Task: estimate the a mean-field microkinetic model on r²SCAN+rVV10//rev-vdW-DF2 (worse than guessing on published processes) result for thermal atomic layer deposition of Ru on Ru(0001) from Ru3(CO)12 and (CH3)3CNH2, with Ru3(CO)12 dosed first (doses: 10 Pa for 2 s then 100 Pa for 10 s, with 5 s purges) (remark: this model missed its lab check; the model has no sink for the precursor's carbon, so any that stays limits growth; unlimited, CVD-like growth from an endless supply of gas, with solid C favoured).
Answer: net GPC (Ru, 200 °C) 24 atoms/nm², net GPC (Ru, 300 °C) 5100 atoms/nm² and net GPC (Ru, 400 °C) 220000 atoms/nm²